First-principles data

We ran HSE06-D3(BJ)//r2SCAN+rVV10 on the etch reaction CdF2(s) + 2 HCOOH(g) → Cd(HCOO)2(g) + 2 HF(g) of bulk crystalline CdF2 [Fm-3m] (remark: only r2SCAN+rVV10 has a lab check's verdict) and found that its net reaction energy per atom removed is 2.14 eV. When the reaction AsH2C(CH3)3(g) + CH3* → AsHC(CH3)3* + CH4(g) (exchange with a surface group; the molecule's H atom bonds to the surface group's C atom, and the rest of the molecule stays on the surface) at a surface In atom on otherwise adsorbate-free InAs(110) surface (co-adsorbed H on an adjacent As, slab supercell with 1.57 nm² surface area per side) is calculated with RPBE//r2SCAN+rVV10 (remark: not checked against measurements), the ΔE_ads before reaction (negative if bound) is -0.07 eV, the reaction energy with both reactants and products at infinite separation is -0.75 eV, the reaction energy excluding product desorption (separated reactants to adsorbed products) is -0.57 eV and the desorption energy of the gaseous product is -0.18 eV. When Ca on the Al site neighboring Mg on the Al site in w-AlN (charge 0, spin 1, about Cs symmetry, nucleus: Ca with 4 N at 2.18 to 2.25 Å, part of the defect, 2.22 Å from the atom with the most spin) is calculated with HSE06 (remark: the ground state is unsure; the isotropic part lacks core polarization), the ⁴³Ca Fermi contact coupling is -22.8 MHz and the anisotropic ⁴³Ca hyperfine constant b (A∥ = a + 2b) is -3.51 MHz. When the transition state for the gas-phase protolysis reaction MoO2Cl2 + CH3SH → MoO2(CH3S)Cl + HCl (reaction path with 2S+1 = 1) is calculated with ωB97X-D3(BJ), the bond-breaking Mo···Cl distance is 2.74 Å, the Mayer bond order for the Mo-Cl bond being cleaved is 0.44, the bond-breaking H···S distance is 1.76 Å, the Mayer bond order for the H-S bond being cleaved is 0.32, the Mo-S distance (forming bond) is 2.44 Å and the Mayer bond index for the forming Mo-S bond is 0.83. We ran RPBE//rev-vdW-DF2 on the reaction SiH3Cl* → SiH3* + Cl* on Si-terminated NiSi2(111) precovered with 15.6 Ni per nm² (1.15 nm² cell) (remark: it binds differently on the clean surface) and found that its change in transition-state energy from the clean surface, with both energies relative to the gas is -1.44 eV. When a Ga dangling bond with three N back-bonds and added OH near the SiO2 interface on the polar faces of Al0.25Ga0.75N (0.6 Å from interface 1 on the Al0.25Ga0.75N side, metal-face Al0.25Ga0.75N(0001) in contact with SiO2) is calculated with HISS (remark: one site in one model; a metastable level in HSE06; a lower structure may be missing; the passivant also bonds to other atoms; the same calculation in HSE06 missed its lab check), the +2/+1 trap level above the Al0.25Ga0.75N valence band edge is 0.79 eV and the +1/0 trap level above the Al0.25Ga0.75N valence band edge is 0.05 eV. We ran r2SCAN+rVV10 on AlN:Zn,Hf (16.7 and 16.7 cat%, respectively), layered hexagonal structure with the layers fixed flat (ε_xx = ε_yy = -2% referred to the wurtzite phase's (0001) plane, one SQS realization, Al32Zn8Hf8N48) and found that its ECN(Al) is 3.3, its mean bond distance of Al to its bonded neighbours is 1.798 Å, its ECN(Zn) is 3.1, its mean bond distance of Zn to its bonded neighbours is 1.893 Å, its ECN(Hf) is 4.0 and its mean bond distance of Hf to its bonded neighbours is 2.005 Å. When B on the Si site neighboring P on the Si site in beta-Si3N4 [P63/m] (charge +1, C1 symmetry, atom: the defect's P, with 4 N as neighbours) is calculated with r2SCAN (remark: the defect has a further local mode, which wasn't calculated), the single-atom spring constant k_max along the stiffest direction with all other atoms clamped is 47.3 eV/Å², the self-force constant along the middle principal axis with the rest of the lattice frozen is 44.4 eV/Å² and the lowest eigenvalue of the single-atom Hessian (all other atoms frozen) is 40.1 eV/Å². When the reaction Al(CH3CH(CH2)CH3)2(Me-amd)* → Al(CH3CH(CH2)CH3)(Me-amd)* + CH3CH(CH2)CH3* on Al/Cu-terminated θ-CuAl2(101) (Me-amd: N,N'-dimethylacetamidinate) is calculated with r2SCAN+rVV10//rev-vdW-DF2 (remark: this method puts whole depositions too far uphill), the reaction energy for separately adsorbed reactants and products is -0.48 eV. We ran HSE06 on r2SCAN geometries on a Ga atom (bonded to 4 O at 1.79 to 1.91 Å) in Ga2O3 in the amorphous state (pristine structure from quench run 6) (remark: such values missed their lab check; a learned potential made the glass; the sign means little, as η is near 1) and found that its C_Q (e²qQ/h) of ⁷¹Ga is -20.6 MHz. When S on C's site next to S on C's site in 4H-SiC [P63mc] (4H polytype, charge +1, spin 1/2, on the hexagonal site of C and the quasi-cubic site of C, about Cs symmetry, nucleus: Si with 4 C at 1.88 to 1.89 Å, 2.71 Å from the atom with the most spin) is calculated with r2SCAN on HSE06 geometries (remark: the isotropic part lacks core polarization), the A_iso(²⁹Si) is 7.50 MHz and the ²⁹Si anisotropic HFCC A_aniso (A∥ = A_iso + 2A_aniso) is -1.56 MHz. We ran LDA on Si-substituted wurtzite Zn0.67Mg0.33O (cation-site fraction 2.08%) with compensating cation vacancies (cation-site fraction 2.08%) (zero external stress, random alloy modelled by one Zn30Mg16SiO48 SQS) (remark: not checked against measurements) and found that its c-axis longitudinal speed of sound under open-circuit conditions is 6.72 km/s.